intermetallic Sc6MoBi2 [P-62m, no. 189]
functional: r²SCAN
states at the Fermi level: 0.37 per eV per atom